DFT-r2SCAN gives a sheet of CdI2 an ionization potential of 6.70 eV.
DFT-PBEsol predicts that B2 AlPt (space group Pm-3m) has an average DOS within approximately ±0.2 eV of the Fermi level of 0.326 states/eV per atom and a mean carrier speed at the Fermi energy of 10.23 10⁵ m/s.